With PET-OMat-S (machine-learned potential), we obtain for Ta3Cr2 [R-3m] a bulk modulus of 203 GPa.
With EAM (force field), we obtain for Au₃AgCu₂ [P4/mmm, No. 123] an elastic constant C44 of 57.05 GPa, a Poisson's ratio (Hill average) of 0.373, a longitudinal speed of sound in a polycrystal of 3.460 km/s, a transverse speed of sound in a polycrystal of 1.556 km/s and an elastic Debye temperature of 210.8 K.
Calculations on Ba2PtSe [R-3m] with HSE06 yield a computed smallest direct gap of 2.160 eV.
With PBEsol, we obtain for ZnIn₂SnN₄ [I4̄, No. 82] (remark: without LO-TO splitting) a highest zone-center phonon of 606 cm-1.
With PBEsol, we obtain for RbK₂NaBr₄ [P2/m, No. 10] a lowest optical phonon at the zone centre (negative if imaginary) of 38.09 cm⁻¹, a mean electronic relative permittivity of 2.684 and a long-wavelength refractive index (mean over directions) of 1.638.
With PET-OMat-S (machine-learned potential), we obtain for zinc oxide [R3m, No. 160] (under uniaxial strain of +4.5% in the [0001] direction, other dimensions fixed) an energy relative to the unstrained cell of 15.66 meV/atom and a uniaxial stress, positive in tension of 8.920 GPa.
Calculations on TiW [Amm2, No. 38] with PBEsol yield a volume of 15.7 Å³/atom.
Calculations on ZrVS₄ [Cm, No. 8] with r2SCAN+D3(BJ) yield a density of states within about 0.2 eV of the Fermi level of 0.330 states/eV per atom, a spin polarisation near the Fermi level of 66.41 % and a largest spin moment on one atom of 1.091 μB.
Calculations on YAu [Cmcm, No. 63] with HSE06 yield a lowest optical phonon at the zone centre (negative if imaginary) of 71.20 cm⁻¹.
With r2SCAN, we obtain for Zr₂Hf₂CoIrSi₄ [C222, No. 21] (at the lattice parameters of Zr₂Ta₂CoIrSi₄) a mean distance to the nearest neighbour of 2.475 Å and a mean distance from the Hf site to its 8 nearest neighbours of 2.621 Å.
Calculations on Li₃CeBi₂ [P3̄m1, No. 164] ((101̄0)-plane biaxial strain: +1.5%, cell clamped out of plane) with TASK yield a largest spin moment on one atom of 0.965 μB.
Calculations on B₃Al₂N₃P₂ [R3m, No. 160] with r2SCAN (remark: without LO-TO splitting) yield a highest zone-center phonon of 975 cm-1.
With BLYP, we obtain for AgCu₂Ga [P4/mmm, No. 123] (at the lattice parameters of RhCu₂Ga) a density of states within about 0.2 eV of the Fermi level of 0.294 states/eV per atom and a mean Fermi velocity of 10.76 10⁵ m/s.
With LDA, we obtain for Ca2PtNi3 [R-3m] a formation energy of -0.48 eV/atom.
Calculations on IrNiCuAl₃ [P4mm, No. 99] with LDA yield a volume of 12.4 Å³/atom.
Calculations on Au3Ag2In [P-6m2] with r2SCAN (remark: without LO-TO splitting) yield a highest zone-center phonon of 158 cm-1.
With r2SCAN+D3(BJ)-ATM, we obtain for SrPtSeO₆ [P312, No. 149] a formation energy of -1.38 eV/atom.
Calculations on TlInSeBr6 [I-4] with LDA yield a bulk modulus of 27 GPa.
Calculations on InGaPSb [Pmm2, No. 25] (+3% axial strain in the [100] direction) with PBEsol+D3(BJ) yield an energy relative to the unstrained cell of 5.241 meV/atom and a uniaxial stress, positive in tension of 2.139 GPa.
Calculations on Ti₃NiPd₂Ge₃ [Amm2, No. 38] with mBEEF yield a density of states within about 0.2 eV of the Fermi level of 0.484 states/eV per atom.
With LDA, we obtain for AuTlBr₄ [C2/m, No. 12] (biaxially strained by -2.25% in the (010) plane) an energy relative to the unstrained cell of 3.413 meV/atom and a mean in-plane stress, positive in tension of -0.840 GPa.
Calculations on In₃AlP₂As₂ [Cmm2, No. 35] with LDA yield a formation energy of -0.29 eV/atom.
With HISS+SOC, we obtain for MoGeAs [P4/nmm, No. 129] (at the lattice parameters of NbGeAs) a density of states within about 0.2 eV of the Fermi level of 0.485 states/eV per atom.
Calculations on Ta₃Cu₂ [I4/mmm, No. 139] with optB86b-vdW yield a density of states within about 0.2 eV of the Fermi level of 0.580 states/eV per atom.